- KCa2Ta3O10 (space group P-1): r2SCAN meta-GGA volumetric mass density 6.13 g/cc, ΔE vs. competing phases 22 meV atom⁻¹, E_coh 6.76 eV atom⁻¹
- ZrSiTe (space group P4/nmm), (001) surface: r2SCAN+rVV10 specific surface energy 0.24 J/m^2
- CoRhGe2 (cobalt rhodium germanide) (space group #14): r2SCAN meta-GGA shear modulus G 89 GPa, Young's modulus (Y) 226 GPa
- CoPt2 intermetallic (space group #12), (001)-oriented surface, slab: large: RPBE adsorption energy of atomic hydrogen at the GGA-RPBE level -0.05 eV, adsorption energy of CO calculated with the RPBE functional -0.91 eV, RPBE-calculated ΔE_ads(H) − ΔE_ads(CO) 0.86 eV